DFT results

Al8CuWTi2 (Amm2), Si replacing Al (next to 6 Al, 2 Cu, 2 Ti and 2 W), on 1 of 24 sublattice sites by r²SCAN+SOC => density of states within about 0.4 eV of the Fermi energy 0.422 states/eV per atom
Sn4Ag11Ni (Pmm2), Bi replacing Sn (site 1 of 4), on 1 of 8 sublattice sites by DFT (LDA) (remark: doubtful: it includes the strain energy of another functional's geometry) => substitutional energy 0.45 eV
wolframite-type MoNiO4, La replacing Mo, on 1 of 4 sublattice sites by MS-PBEl (remark: not the ground state) => M_tot per cell 4.999 Bohr magnetons, maximum site-projected spin moment 1.618 Bohr magnetons
GaIrSc (Pnma) by DFT-PBEsol => density of states within about 0.4 eV of the Fermi energy 0.524 states/eV per atom, Voigt–Reuss–Hill shear modulus 35.39 GPa, VRH-averaged elastic modulus E 98.23 GPa, ν (Hill average) 0.388, polycrystalline P-wave velocity 4.350 km s⁻¹, aggregate shear-wave velocity VS 1.861 km s⁻¹
Al3ZnRu2 (P4/mmm), Mg replacing Zn, on 1 of 4 sublattice sites by DFT (r2SCAN) => density of states within about 0.4 eV of the Fermi energy 0.302 states/eV per atom
Sr5Pb3F (Fmmm), neutral Sr vacancy (4-fold site), 36-atom cell, from the pure elements by DFT (r2SCAN) => defect formation enthalpy ΔHf 2.40 eV
V2Pt2SSe7 (Pm) by HSE06+D3(BJ) => maximum site-projected spin moment 1.324 Bohr magnetons
ZrS3, sheet by DFT (r2SCAN) => electron affinity χ 4.77 eV
Ni2CoV3Si3 (P3m1), neutral Ni monovacancy (next to 1 Si and 7 V), supercell of 36 atoms by DFT (r2SCAN) => average nearest-neighbor outward relaxation at the defect site -0.224 angstrom, largest displacement of a host atom 0.377 angstrom
NpCl3(0001) surface (P63/m), film thickness 10.5 Å by HSEsol => electron affinity χ 2.74 eV
Ca2ScTaO6 (Fm-3m) by LDA (VWN) => electron effective mass m* 0.53 m0
TaZrTiSe6, Sn replacing Ti in a sheet, on 1 of 4 sublattice sites by DFT-PBEsol => work function φ 5.11 eV
NaCl-type InTe, neutral In antisite on the Te site, supercell of 32 atoms by DFT (r2SCAN) => density of states within about 0.4 eV of the Fermi energy 0.393 states/eV per atom
picotpaulite (TlFe2S3), neutral S monovacancy (4-fold site), 24 atoms per supercell, pure elements as reference by PET-OMat-S (machine-learned potential) => defect formation enthalpy ΔHf 3.01 eV
Rb2CaZn2S4 (C2/m), (010) surface, 4.0 Å film by hybrid DFT (HSE06) => surface energy σ 0.33 J m-2
In3AsSb2 (P3m1), neutral Sb monovacancy (site 4 of 4), 36 atoms per supercell, pure elements as reference by hybrid DFT (HSE06) (remark: doubtful: it includes the strain energy of another functional's geometry) => defect formation enthalpy ΔHf 2.96 eV
TaTiCN (R3m) by hybrid DFT (HSE06) => density of states within about 0.2 eV of the Fermi energy 0.274 states/eV per atom, Fermi-surface average of vF 7.931 10⁵ m/s
Zr4N3 (I4/mmm), neutral O interstitial, 35-atom cell, N-rich by DFT (LDA) (remark: doubtful: it includes the strain energy of another functional's geometry) => defect formation enthalpy ΔHf -5.70 eV
MnSbS2Cl (Pnma) by DFT-PBEsol (remark: not the ground state) => net spin moment 1.00 μ_B/atom
V4MoPt5 (P4/mmm), (110) surface, 7.6 Å film by DFT (r2SCAN) => theoretical E_gap 0.00 eV
Y8GeP3Te4 (R-3m), I substituting for Te (site 1 of 2), 1 in 8 by DFT-PBEsol => density of states within about 0.4 eV of the Fermi energy 0.341 states/eV per atom
WMo4N5 (P-6m2), neutral N vacancy (site 2 of 3), 40-atom cell, from the pure elements by DFT (r2SCAN) => defect formation enthalpy ΔHf 0.23 eV
SrMgGe (Pnma) by DFT (r2SCAN) => average volume per atom 25.8 Å3/atom
AgAsO3 (C2/m) by DFT-PBEsol (remark: doubtful: the gap is so narrow that the bands may be inverted) => electron effective mass m* 0.23 m0